First-principles data

[BEEF-vdW] BaSrTi2O6 [R3m] (remark: doubtful): directionally averaged hole effective mass (harmonic mean) = 1.503 m0
[PBEsol] Cs2CaSnO4 [P1, No. 1] (remark: doubtful): directionally averaged hole effective mass (harmonic mean) = 5.327 m0
[PBEsol+SOC] GdTe2 (gadolinium ditelluride) [P4/nmm, No. 129] (remark: doubtful): electronic density of states near the Fermi level (within about 0.2 eV) = 0.816 states/eV per atom
[PBEsol] ZrCo5 [F-43m, No. 216]: longitudinal acoustic velocity (polycrystalline average) = 5.968 km/s, transverse wave speed c_T in a polycrystalline solid = 3.018 km/s, θ_D from the mean sound velocity = 439.0 K
[PBEsol] NaLaTi2O6 (sodium lanthanum titanate) [P4/mmm, No. 123], (100) biaxial strain, ε = +2%: elastic strain energy = 10.47 meV atom⁻¹, average in-plane stress (tensile positive) = 7.259 GPa
[rev-vdW-DF2] LiYO2 [P4/nmm]: elastic stiffness coefficient c33 = 236.0 GPa, elastic stiffness coefficient c44 = 5.57 GPa, median optical transition energy = 8.461 eV, VRH Poisson's ratio = 0.376
[LDA] Fe2Co3PdNi2 [Cmmm, No. 65]: electronic density of states near the Fermi level (within about 0.2 eV) = 0.874 states/eV per atom, near-E_F spin polarization = -47.71 %, polycrystalline shear modulus in the Voigt-Reuss-Hill approximation = 112.0 GPa, E_VRH = 292.2 GPa, maximum atom-resolved spin moment = 2.647 μB, magnetocrystalline anisotropy K per atom (K > 0 for an easy axis) = 0.004 meV atom⁻¹
[r2SCAN+D3(BJ)] Mo3VS2Se6 [Pm]: lattice parameter a = 5.668 Å, lattice parameter b = 3.269 Å, c-axis length = 12.69 Å, crystallographic density D_x = 6.193 g/cm³, mean nearest-neighbour distance = 2.463 Å, lattice parameter β (conventional cell) = 90.03 deg